Simulation summary

## 3R-copper aluminum oxide
revTPSS results
calculated bandgap: 1.92 eV

## ZnTe (F-43m), +0.5% biaxial strain in the (110) plane
DFT (PBEsol) results
wavenumber of the lowest-lying optical phonon at the Brillouin zone centre (negative if imaginary): 178.3 cm^-1